DFT results

| crystal | symmetry | theory | density [g/cm³] | energy above competing phases [meV/atom] | cohesive energy [eV/atom] |
|---|---|---|---|---|---|
| InBS₃ | P6₁ | r2SCAN+rVV10 | 3.55 | 47 | 4.21 |